DFT results

pyrochlore Zr2Lu2O7 by PBEsol (remark: without LO-TO splitting) → highest Γ-point phonon frequency 774 cm^-1